DFT results

| Formula | Case | Method | Remark | Average bond length for the stretching mode [Å] | Bond-projected interatomic force constant in Cartesian coordinates [eV/Å²] | Participation of the named motion in the band [%] |
|---|---|---|---|---|---|---|
| α-cristobalite SiO2(101) with 4.9 single silanols per nm² | band of the Si-O stretch of OH bonded to Si (mixed with the motion of the slab's own bonds; bend of OH bonded to Si; the lower in wavenumber of 2 such; one mode per cell) at the reacting site after the step O-HfI3* + H2S → O-HfI2(SH)* + HI (earlier: HfI4 binds at O-H and loses I as HI), 1.6 nm² cell | r²SCAN+rVV10 | the product may have lower forms | 1.614 | 28.2 | 66 |